crystal & space group & case & functional & remark & density of states within about 0.4 eV of the Fermi level [states/eV per atom] \\
\hline
Pd9Au2Ag & #123 & - & r²SCAN & - & 1.146 \\
Hf2Pd & #227 & Pd_Hf^0 (14-fold site), 24-atom host supercell & HSE & doubtful: the k-mesh, or the interpolation on it, may be too coarse & 0.591 \\